Computed values

DD-r2SCAN run on diamond cubic Si (space group Fd-3m), interstitial Hf, net spin 2 μB at charge +2 and 3 μB at charge +1 (remark: the spin is unsure) finished: (2+/+) thermodynamic transition level above the valence band edge = 0.29 eV, (2+/+) thermodynamic transition level below the conduction band edge = 0.86 eV [experiment: Si (Fd-3m): defect level above the valence band 0.32 eV (for Hf, double donor, interstitial, activation energy)]
DD-PBE0 on r2SCAN geometries run on one Ru interstitial in organosilicate glass (SiCOH) with one CH3 per Si, mean of per-cell minimum-energy sites (remark: not checked against measurements; the glass is a bond-switching model; this method may prefer other sites) finished: (2+/+) thermodynamic transition level above the valence band edge = 3.39 eV, (+/0) thermodynamic transition level above the valence band edge = 5.04 eV